First-principles data

r2SCAN predicts that Na2CN2 (I4/mmm) has a high-frequency dielectric constant ε$_{∞}$ (r2SCAN) of 2.21.

r2SCAN predicts that ordered ZnSe$_{0.75}$S$_{0.25}$ (#160) has a high-frequency dielectric constant ε$_{∞}$ (r2SCAN) of 6.15.

r2SCAN predicts that Au2O(SeO3)2 (Pba2) has a high-frequency dielectric constant ε$_{∞}$ (r2SCAN) of 5.09.

r2SCAN gives Zn4TeS3 (P-43m) a high-frequency dielectric constant ε$_{∞}$ (r2SCAN) of 6.08.

r2SCAN predicts that MgHg2BeO4 (I-42m) has a high-frequency dielectric constant ε$_{∞}$ (r2SCAN) of 8.25.

r2SCAN gives Be2GeSiN4 (Pc) a high-frequency dielectric constant ε$_{∞}$ (r2SCAN) of 4.58.

r2SCAN predicts that scheelite-type AgO$_{4}$Re has a high-frequency dielectric constant ε$_{∞}$ (r2SCAN) of 4.28.

r2SCAN predicts that Cd$_{2}$MgTe$_{3}$ (#44) has a high-frequency dielectric constant ε$_{∞}$ (r2SCAN) of 6.46.